Computed values

A Co-for-Pd substitution (14-fold site) in Pd5YMgP2 (space group P4/mmm) (1 in 20) was studied in GGA-PBEsol, where its substitutional energy equals 1.70 eV. Within GGA-PBEsol, a Sb-for-Si substitution in Ba2SiS4 (barium thiosilicate) (space group Ama2) (1 in 4) is found to have a substitutional energy of 2.62 eV. Within r²SCAN, a Li-for-Si substitution (site 2 of 2) in moganite (silica) (1 in 18) is found to have a substitutional energy of 11.12 eV. Sb substituting for Ge (next to 4 Ir and 2 Pt) in Ir3PtGe4 (space group Pm) (1 in 16) was studied in GGA-PBEsol, where its substitutional energy equals 0.41 eV. Within rVV10, a P-for-S substitution (site 4 of 6) in Sn4ZrS6Se4 (space group P3m1) (1 in 18) (remark: doubtful: the cell isn't fully relaxed) is found to have a substitutional energy of 1.92 eV. A Cs-for-Ba substitution in Ba4O3 (space group P-43m) (1 in 16) was studied in r²SCAN, where its substitutional energy equals 1.22 eV. An As-for-N substitution (next to 1 Ge and 3 Si) in ZrGe2Si3N8 (space group Imm2) (1 in 16) was studied in SCAN+rVV10 (remark: doubtful: it includes the strain energy of another functional's geometry), where its substitutional energy equals 3.97 eV. Within r²SCAN+rVV10, an In-for-Hg substitution (next to 1 S and 3 Se) in Hg3SSe2 (space group Cm) (1 in 18) is found to have a substitutional energy of -0.71 eV. A Hf-for-Ca substitution in CaGe2O5 (space group P-1) (1 in 4) was studied in PET-OMAD-S (machine-learned potential), where its substitutional energy equals 1.29 eV. Ag substituting for V in V (space group Im-3m) (1 in 54) was studied in PET-MAD-S 1.6 (machine-learned potential), where its substitutional energy equals 0.77 eV. A Pb-for-As substitution in CsCl-type uranium arsenide (1 in 16) was studied in MACE-MPA-0 (machine-learned potential), where its substitutional energy equals 2.69 eV. Within WC, an In-for-Sn substitution in WSnO5 (space group C2) (1 in 4) (remark: doubtful: it includes the strain energy of another functional's geometry) is found to have a substitutional energy of 1.86 eV. Sn substituting for Mg (4-fold site) in Ba2Mg3In4Al (space group C222) (1 in 9) was studied in GGA-PBEsol (remark: doubtful), where its substitutional energy equals -0.29 eV. P substituting for Te (next to 5 Pb and 1 Sn) in Pb6SnTe7 (space group R-3) (1 in 14) was studied in DFT-LDA (remark: doubtful), where its substitutional energy equals 1.00 eV. A vanadium-for-Mo substitution in PdMoTi2 (space group P4/mmm) (1 in 8) was studied in MS-PBEl, where its substitutional energy equals 0.36 eV. A Cd-for-Al substitution in AlYN2 (space group P-4m2) (1 in 8) was studied in r²SCAN, where its substitutional energy equals 3.38 eV. La substituting for Ba in Ba2TiSnO6 (space group Amm2) (1 in 6) was studied in r²SCAN, where its substitutional energy equals -0.47 eV. Within SOGGA, Sn substituting for Cr (next to 2 Cr and 6 V) in V3Cr3Mn2 (space group Pmmm) (1 in 12) (remark: doubtful: it includes the strain energy of another functional's geometry) is found to have a substitutional energy of 1.32 eV. Within GGA-PBEsol, a Fe-for-Cr substitution (site 1 of 2) in BiCr4Se8 (space group R-3m) (1 in 8) is found to have a substitutional energy of 0.77 eV. Within r²SCAN+rVV10, Cr substituting for P in Ag3PSe4 (space group Pmn21) (1 in 4) (remark: doubtful: it includes the strain energy of another functional's geometry) is found to have a substitutional energy of -0.24 eV. Sn substituting for Zn in Ca2Mg3Zn (space group R-3m) (1 in 4) was studied in GGA-PBEsol, where its substitutional energy equals -1.12 eV. A Sn-for-Pd substitution (4-fold site) in Pd2Si (palladium silicide) (space group P31m) (1 in 18) was studied in PET-OMat-S (machine-learned potential), where its substitutional energy equals 2.90 eV. Within HSE, Sb substituting for Ge in CaMgGe (space group P4/nmm) (1 in 8) (remark: doubtful: it includes the strain energy of another functional's geometry) is found to have a substitutional energy of -0.23 eV. An As-for-Bi substitution (site 1 of 3) in Bi3SbSe3Te3 (space group Cm) (1 in 12) was studied in HSE06+D3(BJ) (remark: doubtful: it includes the strain energy of another functional's geometry), where its substitutional energy equals 0.80 eV. A Br-for-Se substitution (3-fold site) in Zr4LaSe8 (space group R-3m) (1 in 16) was studied in HSE, where its substitutional energy equals 0.36 eV. Within HSE, a Lu-for-Y substitution (next to 1 Pt, 2 S and 3 Se) in PtY4Se2S (space group P2/m) (1 in 16) (remark: doubtful: it includes the strain energy of another functional's geometry) is found to have a substitutional energy of 0.35 eV. Within MACE-MPA-0 (machine-learned potential), a Ru-for-Rh substitution (site 2 of 2) in Rh6NbHf (space group P-6m2) (1 in 18) is found to have a substitutional energy of 0.58 eV. A Fe-for-Sb substitution (3-fold site) in Sb2AsS2 (space group C2/m) (1 in 12) was studied in vdW-DF-cx (remark: doubtful: it includes the strain energy of another functional's geometry), where its substitutional energy equals 2.16 eV. Within GGA-PBEsol, Te substituting for S (site 2 of 3) in Pb6S5Se (space group P-3m1) (1 in 15) is found to have a substitutional energy of 0.67 eV. Within HSE, an As-for-Ge substitution in Al2Ni5Ge (space group C2/m) (1 in 4) is found to have a substitutional energy of 0.38 eV. A Pb-for-In substitution (site 4 of 4) in ordered In0.8Al0.2As0.2Sb0.8 (space group P1) (1 in 12) was studied in r²SCAN+rVV10+SOC (remark: doubtful: it includes the strain energy of another functional's geometry), where its substitutional energy equals 1.16 eV. Within HSE, a Nb-for-In substitution in GaInS3 (space group P6_1) (1 in 6) is found to have a substitutional energy of -0.15 eV.